InGaZnO4 (IGZO) [P2/m, monoclinic], Si_Ga–O_i, Ga and Zn ordered in rows, charge +1, C1 but nearly Cs symmetry by HSE06 at r2SCAN's lattice → oxygen–oxygen bond distance in the defect centre 1.409 angstrom, average Si–O bond length over 4 bonds to the defect Si 1.713 angstrom
alpha-quartz silicon dioxide [P3221, trigonal], Ge_Si–O_i, charge 0, C1 symmetry by PBEsol at r2SCAN's lattice → oxygen–oxygen bond distance in the defect centre 1.473 angstrom
Ru(0001) surface with a 1/4 ML p(2×2) oxygen adlayer in hcp hollow sites, O atom (bonded to O, and to 2 Ru of the surface) of intact adsorbed O3, coverage 0.99 per nm² by r2SCAN+rVV10 (remark: at best metastable, as a reacted form is lower) → d(O–O) 1.47 angstrom, oxygen–ruthenium bond distance to the surface 2.09 angstrom, vertical position with respect to the top non-H surface atom prior to adsorption 0.6 angstrom
non-crystalline Al2O3 carrying 7.2 OH per nm² of surface, surface O atom (bonded to O and 2 Al; 1.9 Å below the adsorbate-free surface's top heavy atom) beside reacted XeF2 (split into Xe (with no bond to the surface) and 2 × F (on Al)), coverage 0.90 per nm² by r2SCAN+rVV10 (remark: one small patch, and a learned potential made the glass; the surface is metastable, as it has a lower form; other products may be lower) → d(O–O) 1.46 angstrom, distance from O to its nearest bonded Al neighbour 1.94 angstrom, largest bonded O–Al distance 1.97 angstrom
bare monoclinic HfO2(-111), O atom (in HO2; bonded to O, and to 2 Hf of the surface) of reacted H2O2 (split into HO2 (on Hf) and H (on O)), coverage 0.76 per nm² by r2SCAN+rVV10 (remark: other products may be lower) → d(O–O) 1.48 angstrom, smallest r(O–Hf) to a substrate atom 2.19 angstrom, longest O–Hf bond length to the surface 2.65 angstrom, vertical position with respect to the top non-H surface atom prior to adsorption 0.3 angstrom
β-Ga2O3 [C2/m], Zr on Ga's site next to interstitial O, charge +1, at a 6-fold site of Ga and a 3-fold site of O, C1 symmetry by RPBE at r2SCAN's lattice (remark: the structure may be metastable in r2SCAN) → O-O bond distance at the defect in a 80-site cell with one k-point 1.548 angstrom